ωB97M-V//ωB97X-D3(BJ) gives the electron-induced heterolytic cleavage SiH(OH)2 → Si(OH)2⁺ + H⁻ in the gas phase (remark: not checked against measurements) a 0 K thermochemical threshold energy of 9.91 eV.

CCSD(T)//ωB97X-D3(BJ) gives the gas-phase dissociative ionization e⁻ + BF3(SMe2) → BF2(SMe2)⁺ + F + 2 e⁻ (remark: not checked against measurements) a 0 K thermochemical threshold energy of 12.45 eV.

B2GP-PLYP-D3(BJ)//ωB97X-D3(BJ) gives the gas-phase dissociative electron attachment e⁻ + Ge(allyl)Cl3 → GeCl3⁻ + allyl (remark: not checked against measurements) a 0 K thermochemical threshold energy of -1.06 eV.

ωB97M-V//ωB97X-D3(BJ) gives the gas-phase ion-pair formation e⁻ + PCl2(NHMe) → PCl2⁻ + NHMe⁺ (rearranged) + e⁻ (remark: not checked against measurements) a 0 K thermochemical threshold energy of 7.68 eV.

PBE0-D3(BJ)//ωB97X-D3(BJ) gives the dissociative attachment process e + AlCl3(PH3) → Cl⁻ + AlCl2(PH3) in the gas phase (remark: not checked against measurements) a 0 K thermochemical threshold energy of 1.54 eV.

CCSD(T)//ωB97X-D3(BJ) gives the gas-phase reaction e + NF2Br → NF2 + Br⁺ + 2e (remark: not checked against measurements) a 0 K thermochemical threshold energy of 12.69 eV.

ωB97M-V//ωB97X-D3(BJ) gives the gas-phase DEA channel NbF5(CO) + e⁻ → NbF5⁻ + CO (remark: not checked against measurements) a 0 K thermochemical threshold energy of -1.64 eV.

PBE0-D3(BJ)//ωB97X-D3(BJ) predicts that the gas-phase dissociative ionization e⁻ + TiHCl3 → TiCl3⁺ + H + 2 e⁻ (remark: not checked against measurements) has a 0 K thermochemical threshold energy of 10.97 eV.

CCSD(T)//ωB97X-D3(BJ) gives the dissociative attachment process e + AlHFCl → F⁻ + AlHCl in the gas phase (remark: not checked against measurements) a 0 K thermochemical threshold energy of 3.44 eV.

CCSD(T)//ωB97X-D3(BJ) gives dissociative electron capture by Co(O2CH) to form Co + O2CH⁻ in the gas phase (remark: not checked against measurements) a 0 K thermochemical threshold energy of 0.72 eV.

r2SCAN-D4//ωB97X-D3(BJ) predicts that the gas-phase ion-pair formation e⁻ + Zr(NH2)3(NMe2) → Zr(NH2)3⁺ + NMe2⁻ + e⁻ (remark: not checked against measurements) has a 0 K thermochemical threshold energy of 8.82 eV.

B2GP-PLYP-D3(BJ)//ωB97X-D3(BJ) gives the gas-phase dissociative electron attachment e⁻ + ZrH(NHMe)3 → ZrH(NHMe)2⁻ + NHMe (remark: not checked against measurements) a 0 K thermochemical threshold energy of 3.92 eV.